DFT results

- K2NaNbO4 [I-4]: GGA-PBEsol electron effective mass 0.64 mₑ